Simulation summary

thermal ALD cycle Ir(acac)(CO)2 / purge / O2 / purge for Ir on Ir(100), doses: 10 Pa for 2 s then 100 Pa for 10 s, with 5 s purges, acac: acetylacetonate / a mean-field microkinetic model on optB88-vdW//rev-vdW-DF2 (worse than guessing on published processes) (remark: this model missed its lab check; the model has no sink for the precursor's carbon, so any that stays limits growth; self-limited growth; the outcome rests on a by-product's vapour pressure, which is very unsure) / net Ir growth per cycle (400 °C) 1.1 atoms/nm²